Simulation summary

Q: What does AM05 give for AuCs2As (#63) (+0.75% biaxial strain in the (001) plane)?
A: The energy relative to the unstrained cell is 0.355 meV/atom and the mean in-plane stress, positive in tension is 0.222 GPa.

Q: What does PBEsol give for Ga3BP3Sb (Amm2)?
A: The longitudinal speed of sound in a polycrystal is 5.918 km/s, the transverse speed of sound in a polycrystal is 3.499 km/s and the elastic Debye temperature is 428.5 K.

Task: estimate the mBEEF result for Ga4NPAs2 (#111).
Answer: density of states within about 0.2 eV of the Fermi level 0.057 states/eV per atom

Task: estimate the HSE06+D3(BJ) result for AuAsSe (Cm) (on the lattice of AuAsTe).
Answer: density of states within about 0.2 eV of the Fermi level 0.199 states/eV per atom

Task: estimate the HSE06 result for Zn3MgS2Te2 (#160).
Answer: formation energy -0.78 eV/atom

Q: What does r2SCAN give for W4VTa3 (#123)?
A: The formation energy is -0.07 eV/atom.

Q: What does HSE06 give for SrCs2F4 (#139)?
A: The lowest optical phonon at the zone centre (negative if imaginary) is 28.17 cm⁻¹.

Task: estimate the DD-RSH-CAM result for high-temperature tetragonal NbPO5 (+0.8% biaxial strain in the (100) plane).
Answer: calculated band gap 6.79 eV